Calculated properties

PBE predicts that TaNbW2S8 in Cmmm (+1.5% shear strain between [001] and [100]) has a density of states within about 0.4 eV of the Fermi level of 0.436 states/eV per atom.

PBEsol predicts that InAl3N4 in #156 (-0.5% biaxial strain parallel to (0001)) has an energy relative to the unstrained cell of 0.730 meV/atom and a mean in-plane stress, positive in tension of -1.887 GPa.

LDA gives InGaAl2P4 in Cm (-4.5% biaxial strain in the (001) plane) a mean electron effective mass of 0.34 m_e.

RPBE predicts that K2Zn3P2Br2 in #46 has a mean electron effective mass of 0.29 m_e.